rev-vdW-DF2 run on CHCHC adsorbed on the Al-terminated Ni2Al3(10-11) surface (remark: this method missed its lab check) finished: formation energy referenced to gas-phase CH4 and H2 = 3.12 eV
rev-vdW-DF2 run on reaction Mo(NH3)Cp2* → MoCp2* + NH3* on Mo/N-terminated β-Mo2N(001) (remark: the barrier may be far too high, as the path may not begin at the reactant's lowest pose) finished: d(Mo–N) at the transition state for the bond being cleaved = 2.56 Å, modulus of the imaginary harmonic frequency of the transition structure on a rigid slab = 127 cm⁻¹, q_ads(TS), net Bader charge = -0.57 e, ΔZPE‡ (forward) = 0.10 eV
r²SCAN+rVV10 run on α-cristobalite SiO2(101) with 4.9 single silanols per nm², band of the bend of OH bonded to Si (mixed with the Si-O stretch of OH bonded to Si; motion of the slab's own bonds; the higher in wavenumber of 2 such; 2 modes per cell) at the reacting site before the step O-SiMe3* + SiCl4 → O-SiCl3* + SiMe3Cl (earlier: SiMe3(NMe2) binds at O-H and loses NMe2 as HNMe2), 1.6 nm² cell finished: share of the assigned vibration in the band = 45 %
ωB97M-V//ωB97X-D3(BJ) run on product complex of the gas-phase ligand exchange Nb((CH3)3CN)(N(CH3)2)3 + SiH(CH3)3 → NbH((CH3)3CN)(N(CH3)2)2 + Si(CH3)3(N(CH3)2), S = 0 (remark: not checked against measurements) finished: 298 K enthalpy referenced to the isolated reactants = -10.8 kJ mol⁻¹